Task: estimate the HSE06 ΔSCF on r2SCAN+rVV10 geometries result for a surface Al atom (bonded to 3 N, and to Cl of the adsorbate; 1.7 Å below the adsorbate-free surface's top heavy atom) beside intact adsorbed HCl on AlN(0001) with 3/4 ML of F (1 ML = one per top-layer Al atom) (coverage 1.00 × 10¹⁴ cm⁻²) (remark: its lab check passed, but had no case like this; the slab has an unscreened polarization field; the slab's own field lowers the top's lines by roughly 0.55 eV against the substrate's; its calibration, in a metal, may not carry over; at best metastable, as a reacted form is lower; a bond of the surface opens).
Answer: Al 2p3/2 BE (vs. E_vac of the adsorbate-free surface, one-point calibration to experiment) 80.51 eV